First-principles data

## wurtzite-structure AlN containing 12.5 at.% zinc and 12.5 at.% tin relative to total cations, no applied stress, one SQS realization with cell contents Al36Zn6Sn6N48
DFT-PBEsol results
remark: the same calculation in r2SCAN+rVV10 missed its lab check
electromechanical coupling coefficient k_t²: 6.4 %